Simulation summary

| compound | space group | case | theory | remark | result |
|---|---|---|---|---|---|
| TiSnTaSe6 | P3m1 | In substituting for Sn, 1 in 4 | r2SCAN+D3(BJ) | - | lattice parameter a 3.617 Å; c-axis lattice parameter 18.52 Å; avg. dopant–NN distance (6 neighbors) 2.680 Å; lattice volume change on a per-atom basis -0.340 % |
| scandium(III) selenide | - | lead incorporated on the scandium sublattice (Pb_{Sc}) in a sheet, 1 in 14 | r²SCAN | - | lattice parameter a 3.898 Å; distance between the outermost atomic planes 6.380 Å; avg. dopant–NN distance (6 neighbors) 3.001 Å; relative change in area per atom 1.028 % |
| Co3GaAl2Zn | C2/m | - | r²SCAN | doubtful | lattice parameter a 5.766 Å; cell length b 7.890 Å; c-axis lattice parameter 4.865 Å; density ρ 6.771 g/cm³; average nearest-neighbor distance 2.434 Å; average distance from Zn to its 6 nearest neighbors 2.446 Å |
| SnGeSi4 | #6 | gallium incorporated on the silicon sublattice (Ga_{Si}) (site 4 of 8), 1 in 16 | r²SCAN | - | lattice parameter a 6.898 Å; cell length b 3.984 Å; c-axis lattice parameter 9.959 Å; avg. dopant–NN distance (4 neighbors) 2.461 Å; lattice volume change on a per-atom basis 0.153 % |
| Ga4InBAs6 | #115 | lead incorporated on the indium sublattice (Pb_{In}), 1 in 4 | r²SCAN | - | lattice parameter a 3.945 Å; c-axis lattice parameter 17.12 Å; avg. dopant–NN distance (4 neighbors) 2.716 Å; lattice volume change on a per-atom basis 0.986 % |
| titanium boride (Ti3B4) | #12 | sodium incorporated on the titanium sublattice (Na_{Ti}) (7-fold site), 1 in 15 | r²SCAN | - | lattice parameter a 4.466 Å; cell length b 13.80 Å; c-axis lattice parameter 3.042 Å; avg. dopant–NN distance (7 neighbors) 2.456 Å; lattice volume change on a per-atom basis 1.286 % |
| strontium palladium bismuth oxide (SrPdBi2O6) | #146 | antimony incorporated on the bismuth sublattice (Sb_{Bi}) (site 2 of 2), 1 in 8 | r²SCAN | - | lattice parameter a 5.958 Å; c-axis lattice parameter 14.79 Å; avg. dopant–NN distance (6 neighbors) 2.371 Å |
| intermetallic Au5Cu4 | - | (001) film, about 7 Å thick | PBEsol | - | lattice parameter a 8.503 Å; average nearest-neighbor distance 2.566 Å; distance between the outermost atomic planes 5.486 Å |
| intermetallic MgTi5Ni6 | #12 | niobium incorporated on the titanium sublattice (Nb_{Ti}) (site 2 of 3), 1 in 10 | r²SCAN | - | lattice parameter a 7.321 Å; cell length b 12.70 Å; c-axis lattice parameter 4.226 Å; avg. dopant–NN distance (8 neighbors) 2.752 Å; lattice volume change on a per-atom basis -0.825 % |
| rubidium potassium calcium hydride (RbKCaH4) | #107 | - | r²SCAN | - | lattice parameter a 4.443 Å; c-axis lattice parameter 14.47 Å |
| intermetallic Pt2Zn3Sn2 | #194 | indium incorporated on the zinc sublattice (In_{Zn}) (9-fold site), 1 in 18 | r²SCAN | - | lattice parameter a 4.367 Å; c-axis lattice parameter 15.58 Å; avg. dopant–NN distance (9 neighbors) 2.803 Å; lattice volume change on a per-atom basis 1.280 % |
| intermetallic MnFePd2Ni4 | #6 | platinum incorporated on the palladium sublattice (Pt_{Pd}) (site 2 of 4), 25% Pt | PBEsol | - | lattice parameter a 7.245 Å; cell length b 3.638 Å; c-axis lattice parameter 8.117 Å; avg. dopant–NN distance (12 neighbors) 2.597 Å; lattice volume change on a per-atom basis 0.308 % |
| SnMgP2O8 | #12 | gallium incorporated on the tin sublattice (Ga_{Sn}), 1 in 4 | r²SCAN | - | lattice parameter a 7.885 Å; cell length b 5.243 Å; c-axis lattice parameter 6.483 Å; avg. dopant–NN distance (6 neighbors) 1.994 Å; lattice volume change on a per-atom basis -1.948 % |
| Ru5PdGa6 | C2/m | Cd substituting for Ga (next to 6 Ga, 1 Pd and 7 Ru), 1 in 12 | r²SCAN | - | lattice parameter a 7.418 Å; cell length b 12.80 Å; c-axis lattice parameter 4.281 Å; avg. dopant–NN distance (14 neighbors) 2.827 Å; lattice volume change on a per-atom basis 1.850 % |
| titanium molybdenum nitride (TiMoN) | #129 | - | r²SCAN | - | lattice parameter a 3.055 Å; c-axis lattice parameter 7.585 Å; density ρ 7.405 g/cm³; average nearest-neighbor distance 2.068 Å; average distance from Ti to its 5 nearest neighbors 2.140 Å |
| titanium trisulfide | #11 | yttrium incorporated on the titanium sublattice (Y_{Ti}), 1 in 8 | r2SCAN+D3(BJ) | - | lattice parameter a 5.018 Å; cell length b 3.444 Å; c-axis lattice parameter 8.918 Å; avg. dopant–NN distance (8 neighbors) 2.744 Å; lattice volume change on a per-atom basis 3.857 % |
| cesium sodium magnesium antimonide (CsNaMg2Sb2) | #99 | tin incorporated on the antimony sublattice (Sn_{Sb}) (site 2 of 2), 1 in 8 | r²SCAN | - | lattice parameter a 4.717 Å; c-axis lattice parameter 9.373 Å; avg. dopant–NN distance (4 neighbors) 2.915 Å; lattice volume change on a per-atom basis 0.183 % |
| intermetallic LaPd4Ga | #65 | tin incorporated on the gallium sublattice (Sn_{Ga}), 25% Sn | r²SCAN | - | lattice parameter a 5.614 Å; cell length b 8.823 Å; c-axis lattice parameter 4.476 Å; avg. dopant–NN distance (8 neighbors) 2.696 Å; lattice volume change on a per-atom basis 1.819 % |
| Mo3TaS4Te4 | #6 | - | r2SCAN+rVV10 | - | lattice parameter a 5.849 Å; cell length b 3.367 Å; c-axis lattice parameter 13.65 Å |
| Sr4Zn3F14 | P-62m | - | r²SCAN | - | lattice parameter a 6.773 Å; c-axis lattice parameter 7.122 Å; density ρ 4.769 g/cm³; average nearest-neighbor distance 2.150 Å; average distance from Sr to its 9 nearest neighbors 2.574 Å |
| GaAl3N2Sb2 | Cmm2 | Ge substituting for Sb, 1 in 8 | r²SCAN | - | lattice parameter a 6.234 Å; cell length b 8.251 Å; c-axis lattice parameter 5.752 Å; avg. dopant–NN distance (5 neighbors) 2.636 Å; lattice volume change on a per-atom basis -2.061 % |
| Ge2S3Se | - | sheet | r²SCAN | - | lattice parameter a 3.467 Å; cell length b 11.97 Å; average nearest-neighbor distance 2.428 Å; distance between the outermost atomic planes 3.143 Å; average distance from Se to its 3 nearest neighbors 2.528 Å |
| Sn4SSeTe2 | #99 | - | PBEsol | - | lattice parameter a 4.314 Å; c-axis lattice parameter 12.11 Å; density ρ 6.195 g/cm³; average nearest-neighbor distance 2.907 Å; average distance from Sn to its 6 nearest neighbors 3.046 Å |
| niobium gold carbide (Nb2AuC) | #194 | germanium incorporated on the carbon sublattice (Ge_{C}), 1 in 8 | r²SCAN | - | lattice parameter a 3.229 Å; c-axis lattice parameter 13.73 Å; avg. dopant–NN distance (6 neighbors) 2.413 Å; lattice volume change on a per-atom basis 3.581 % |